Calculated properties

rev-vdW-DF2 + harmonic transition-state theory gives outward diffusion of H at the Al/Sc-terminated Al3Sc(111) surface (1.1 H atoms/nm², from its most stable site 2.15 to 4.3 Å deep to that up to 2.15 Å deep, no tunneling) (remark: not checked against measurements) a lg(k/s⁻¹) at 200 °C of 12.0, a lg(k/s⁻¹) at 300 °C of 12.2 and a lg(k/s⁻¹) at 400 °C of 12.3.